First-principles data

MACE-MPA-0+D3(BJ) (machine-learned potential) predicts that LaAlNb$_{2}$O$_{8}$ (C2, #5) has a V/N of 13.2 Å3/atom.
PBE0+D3(BJ) predicts that Hg$_{6}$S$_{2}$Se$_{3}$Te (P3m1, #156) has a calculated band gap of 0.00 eV.
DFT (PBEsol) gives Th2Zn17 (R-3m) (on the lattice of Th2Co17) a ⟨d$_{NN}$⟩ of 2.418 Å and a first-shell ⟨d⟩ at the Zn site of 2.489 Å.
DFT (PBE) predicts that a sheet of Sn2GeS6 has an average in-plane Young's modulus of the sheet of 71.07 N/m.
r2SCAN meta-GGA predicts that ordered ZnSe$_{0.6}$Te$_{0.4}$ (Imm2, #44) has a harmonic average of the effective mass of holes over crystal directions of 0.399 m_0.
MACE-MPA-0 (machine-learned potential) predicts that NiMn (R$\bar{3}$m, #166) (-3% biaxial strain in the (0001) plane) has an E$_{strain}$ of 14.55 meV per atom and an average in-plane stress (tensile positive) of -8.076 GPa.
PET-OMat-S (machine-learned potential) predicts that IrNiGeSi (P2$_{1}$/m, #11) has a lowest zone-center optical phonon frequency (negative if imaginary) of 89.77 cm⁻¹.
MACE-MPA-0 (machine-learned potential) gives Ni$_{3}$InBi (P$\bar{6}$m2, #187) a V/N of 16.8 Å3/atom.